With vdW-DF-cx, we obtain for the (010) surface of Ba2CoN2 (space group C2/m) (5.6 Å film) a density of states within about 0.2 eV of the Fermi energy of 0.619 states/eV per atom, a spin polarization around the Fermi energy of -36.99 % and a highest spin magnetic moment among all atomic sites of 0.821 μB.